First-principles data

| Crystal | Space group | Case | Theory | Result |
|---|---|---|---|---|
| Zr5Te | C2/m, #12 | - | r2SCAN meta-GGA | density of electronic states g(E) within roughly 0.2 eV on either side of the Fermi level 0.969 states/eV per atom |
| ZrPt2Ag | I4/mmm, #139 | - | LDA (VWN) | density of electronic states g(E) within roughly 0.2 eV on either side of the Fermi level 0.368 states/eV per atom; Fermi-surface average of vF 5.618 10⁵ m/s |
| TiMnNiAl | F-43m | - | PBEsol+SOC | density of electronic states g(E) within roughly 0.2 eV on either side of the Fermi level 0.468 states/eV per atom |
| Pd2In3 | P-3m1 | -2% uniaxial strain along [11-20] | HISS | density of electronic states g(E) within roughly 0.2 eV on either side of the Fermi level 0.221 states/eV per atom; σ (uniaxial, tension positive) -2.336 GPa |